First-principles data

1. elemental silicon, vanadium interstitial defect, in its lowest form at each charge: DD-r2SCAN (remark: the spin is unsure) principal value of the isotropic elastic dipole tensor, P, for q = 0 (positive = expansive) 2.7 eV